When a surface Zr atom (bonded to 6 O, and to C of the adsorbate; 1.6 Å below the adsorbate-free surface's top heavy atom) beside the adsorbed product of the step OH* + aniline → NHPh* + H2O on OH-terminated m-ZrO2(-111) (4.5 bridging OH nm⁻²) (surface coverage 0.75 nm⁻²) is calculated with r²SCAN+rVV10 (remark: the product may have lower forms), the shortest Zr–O bond length is 2.01 Å, the longest Zr–O bond length is 2.29 Å and the zirconium–carbon bond distance to the adsorbate is 2.82 Å.